DFT results

According to r²SCAN+rVV10 with HSE06 band edges, a Ge antisite on the Se site (Ge_Se) in cristobalite-like GeSe₂ [I-42d] (remark: further charges may be stable) has an emission width at 300 K (electron capture at charge +2) of 0.39 eV.

According to r²SCAN+rVV10, the (101) surface of Ba8As5Se [I-4] (ending in half a plane of As over Ba and Se and, on the other side, ending in half a plane of As over Ba, As, 2 Ba, As, Ba, As, Ba and As) has a mean surface energy of 0.76 J/m² and a mean tensile surface stress averaged over directions of -0.2 N/m.